* LiAgGa2S4 [I-42m], (001)-plane biaxial strain: +1.2%: DFT (r2SCAN) min. optical phonon freq. at Γ (imag. as negative) 60.98 1/cm
* La2Au4ZnCd3 [C222]: DFT (LDA) (remark: doubtful: it includes the strain energy of another functional's geometry) formation energy referenced to the I4/mmm phases of LaAu2Zn2 and LaAu2Cd2 7.011 meV per atom
* PdAuCuSn2 [P3m1]: DFT-PBEsol bulk modulus 110 GPa
* MgLu2IrO6 [R-3]: MS-B86bl net magnetization 0.10 μB/atom
* NiSi2 [Fm-3m]: mBEEF electronic density of states near the Fermi level (within about 0.2 eV) 0.276 states/eV per atom, average Fermi velocity 6.742 10⁵ m/s
* Hf2TiMnAl3 [P6mm], uniaxial strain ∥ [11-20]: +2%: MACE-MPA-0 (machine-learned potential) min. optical phonon freq. at Γ (imag. as negative) 100.7 1/cm
* Sr3Ca5N4F4 [Cm]: r2SCAN+D3(BJ)-ATM direction-averaged optical dielectric constant 4.106, static refractive index n(0) averaged over directions 2.026
* Ni2Ge [P63/mmc], +1% biaxial strain in the (11-20) plane: DFT (r2SCAN) volume per atom 11.6 Å3/atom
* HfZrO4 [Pc], +1% biaxial strain parallel to (001), zero out-of-plane strain: DFT (r2SCAN) min. optical phonon freq. at Γ (imag. as negative) 119.9 1/cm, direction-averaged optical dielectric constant 4.868, static refractive index n(0) averaged over directions 2.206
* FeAu3 [Pmmn], lattice parameters set to TaAu3 values: PET-OMat-S (machine-learned potential) (remark: without LO-TO splitting) highest optical phonon frequency at Γ 147 1/cm
* V3Cr [P4/mmm], lattice parameters set to Ta3Cr values: WC (remark: doubtful) electronic density of states near the Fermi level (within about 0.2 eV) 1.835 states/eV per atom, average Fermi velocity 2.731 10⁵ m/s, maximum atom-resolved spin moment 1.276 μ_B
* CuZn2GaTe4 [I-42m], (100)-plane biaxial strain: -0.8%: DFT-PBEsol volume per atom 27.1 Å3/atom
* baddeleyite-type TiO2 [P21/c], (001)-plane biaxial strain: +3%: hybrid DFT (HSE06) (remark: doubtful: it relaxed to a cell whose proportions differ from the given one's by over 8%) min. optical phonon freq. at Γ (imag. as negative) 76.53 1/cm
* CsRbK2Au2Sb2 [Pm]: DFT-PBEsol volume per atom 35.8 Å3/atom
* AgSc4Zr [P4/mmm]: hybrid DFT (HSE06) calculated band-gap energy 0.00 eV
* Hf8CN [Fm-3m], lattice parameters set to Ti8CN values: SevenNet-l3i5 (machine-learned potential) min. optical phonon freq. at Γ (imag. as negative) 16.36 1/cm